{"formula": "Fe₅CoNi₄", "sg": "P4/mmm", "xc": "r²SCAN", "electronic density of states near the Fermi level (within about 0.4 eV) [states/eV per atom]": 0.641, "spin polarization around the Fermi energy [%]": -60.72, "largest atomic spin magnetic moment [μ_B]": 2.864}
{"formula": "TiPtSe₄", "case": "In_Ti defect in a sheet, sublattice concentration 1/6", "xc": "r²SCAN", "E_vac − E_F [eV]": 5.7}
{"formula": "Pd₂Sn", "sg": "P6̄2m", "case": "Pb_Sn defect (11-fold site), 11.1% Pb-doped", "xc": "r²SCAN+SOC", "remark": "doubtful", "electronic density of states near the Fermi level (within about 0.4 eV) [states/eV per atom]": 0.288}
{"formula": "Ti₂PtNi₂", "sg": "P4/mbm", "case": "(100) surface, 6.7 Å slab", "xc": "r²SCAN", "E_vac − E_F [eV]": 3.8}
{"formula": "YWN₃", "sg": "Pm", "case": "Si_N defect (site 2 of 3), sublattice concentration 1/21", "xc": "PBEsol", "substitution energy E_sub [eV]": 2.6}
{"formula": "cubic PdSe₂", "case": "Cr_Pd defect, sublattice concentration 1/8", "xc": "HSE06", "net μ_spin per cell [μ_B]": 2.082, "largest atomic spin magnetic moment [μ_B]": 3.304}
{"formula": "Sc₂CuAgO₄", "sg": "C2/m", "xc": "SevenNet-0 (machine-learned potential)", "polycrystalline transverse sound velocity [km/s]": 2.701, "elastic Debye temperature θ_D [K]": 379.4}
{"formula": "2H-SiC", "sg": "P6₃mc", "expt.": "SiC (6H, P63mc): Young's modulus 448 GPa; SiC (phase not stated): shear modulus 170 GPa (polycrystal, 298 K)", "xc": "PET-MAD-S 1.6 (machine-learned potential)", "shear modulus (VRH average) [GPa]": 171.5, "VRH Young's modulus [GPa]": 402.8, "C11 [GPa]": 459.6, "C12 [GPa]": 104.1, "C13 [GPa]": 55.57, "C33 [GPa]": 504.4}